r²SCAN+DMFT at 600 K, paramagnetic gives orthorhombic NiIrO4 (space group Cmmm) an equal-time local moment from DMFT of 1.511 μB, a long-time local moment from DMFT of 0.98 μB and a calculated paramagnetic-phase band gap from dynamical mean-field theory of 0.0 eV.